When the surface reaction CH3I_ads → CH3_ads + I_ads on single-crystal Ni(111) is calculated with r2SCAN+rVV10//rev-vdW-DF2 (remark: the same calculation in rev-vdW-DF2 missed its lab check), the activation energy (E_a) relative to the adsorbed reactant state is 0.34 eV and the E_TS − E(gas-phase reactant) is -0.70 eV.
When a-InGaZnO4 (cooled at 270 K/ps) with interstitial O (at a site where it rests at charge 0 as a peroxide ion, with O bonded to Ga at 1.84 Å, Zn at 2.01 Å, and O bonded to In at 2.13 Å, Fermi level at the conduction band minimum, against ½O2) is calculated with HSE06 (remark: a learned potential made the glass; not checked against measurements, and a related check on crystals missed; one site in one model), the ΔE_f (charge 0) is 1.08 eV and the ΔE_f (charge -2) is -0.90 eV.
We ran r²SCAN on Rh (elemental rhodium) in Fm-3m (under uniaxial tension along [111], all other stress components relaxed) (remark: run without spin, though a magnetic state lies lower at the highest stress; past the first instability in r2SCAN) and found that its relative change in volume ΔV/V_0 under 25% tensile strain is 17.0 %.
We ran HSE06 ΔSCF on r2SCAN+rVV10 geometries on a Ga atom (in CH5GaN; bonded to N and C, and to 2 N of the surface) of the adsorbed product of the step N-GaMe2* + NH3 → N-GaMe(NH2)* + CH4 (earlier: GaMe3 binds at N-H and loses Me as CH4) on β-Si3N4(0001) with 6.0 NH2 and 6.0 NH per nm² (coverage 0.67 per nm²) (remark: not checked against measurements; the product may have lower forms) and found that its Ga 2p3/2 CLS (ref. Ga bound to 3 C in GaMe3 gas) is -2.41 eV.
When MoCl5 adsorbed on a full inhibitor layer of (dimethylamino)trimethylsilane (bound by SiMe3(NMe2) + H* → SiC3H9* + C2H7N; 2.7 per nm²) on native oxide of tungsten, modeled as amorphous WO3 with 4.1 OH per nm² (1.46 nm² surface unit cell) is calculated with transition-state theory on optB88-vdW//r2SCAN+rVV10 (remark: not checked against measurements; one patch of a glass that a learned potential made; with estimated vibrations), the common logarithm of k_des in s⁻¹ for the molecularly adsorbed species leaving intact at 250 °C is 11.7 and the common logarithm of k_des in s⁻¹ for the molecularly adsorbed species leaving intact at 400 °C is 12.8.
When the gas-phase reaction Ga(NEt2)3 → GaH(NEt2)2 + EtN=CHMe is calculated with ωB97M-V//PBE0-D3(BJ) (remark: not checked against measurements), the enthalpy of activation at 298 K (one step) is 164.0 kJ/mol, the one-step free-energy barrier, ΔG‡, at T = 298 K and p = 1 bar is 167 kJ/mol, the one-step free-energy barrier, ΔG‡, at T = 500 K and p = 1 bar is 169 kJ/mol and the one-step free-energy barrier, ΔG‡, at T = 700 K and p = 1 bar is 170 kJ/mol.
When the reaction C3H9Si* + H2 → C3H10Si + H* at a full inhibitor layer of (diethylamino)trimethylsilane (bound by SiMe3(NEt2) + H* → SiC3H9* + C4H11N; 2.7 per nm²) on amorphous Al2O3 with 7.2 OH per nm² (1.11 nm² cell, gas at 10 Pa) is calculated with transition-state theory on r2SCAN+rVV10 (remark: this method missed its lab check on layers' densities and losses; one patch of a glass that a learned potential made; the slab has a lower form; with estimated vibrations), the log10 of the site-normalized net reaction rate in s⁻¹ at 150 °C, with competing channels neglected is -24.5, the log10 of the site-normalized net reaction rate in s⁻¹ at 250 °C, with competing channels neglected is -19.4, the log10 of the site-normalized net reaction rate in s⁻¹ at 350 °C, with competing channels neglected is -15.9 and the log10 of the site-normalized net reaction rate in s⁻¹ at 450 °C, with competing channels neglected is -13.3.
When the reaction CNC(CH2)NC* → CH2CNC* + CN* on Ru(0001) precovered with 7.9 CH per nm² (1.02 nm² cell) is calculated with rev-vdW-DF2 (remark: this method missed its lab check on clean surfaces' barriers; the layer rearranges into a lower form than its reference; the layer has a lower arrangement that the search missed; counts from the reactant's rearranged layer), the activation energy (E_a) relative to the adsorbed reactant state is 1.23 eV and the reverse reaction barrier with respect to separately adsorbed products is 1.04 eV.